compound	space group	case	functional	remark	result
Zr10Si7	No. 162	Sn-on-Si substitution (6-fold site), 1 out of 21	BEEF-vdW	doubtful: it includes the strain energy of another functional's geometry	substitution energy 2.1 eV
Cu7Al	No. 166	(11-20) facet, 5.2 Å thick layer	GGA-PBEsol	-	surface energy 1.7 J/m²
ZrNi4Cu	No. 216	neutral Zr-on-Cu antisite, 24-site supercell, all Δμ = 0 relative to the elemental phases	r²SCAN+rVV10	-	formation energy -0.4 eV
TiTa2NbMo4	No. 166	(11-20) facet, 11.3 Å thick layer	HSE06 hybrid DFT	-	work function 4.7 eV
NdP5	P21/m	(001) surface, 5.2 Å film	PBEsol+SOC	doubtful: the result may owe much to the strain of another method's geometry	surface energy 0.9 J/m²
AgCuNiSn	No. 166	(10-10) facet, 5.0 Å thick layer	GGA-PBEsol	-	density of states within about 0.2 eV of the Fermi level 0.643 states/eV per atom
fluorite-type PtAl2	-	Ti-on-Pt substitution, 1 out of 8	HSE06 hybrid DFT	-	density of states within about 0.4 eV of the Fermi level 0.378 states/eV per atom
RbKAgP	P21/m	neutral Ag vacancy, 32-atom cell, from the pure elements	PET-OMat-S (machine-learned potential)	doubtful: the cell isn't fully relaxed	formation energy 1.2 eV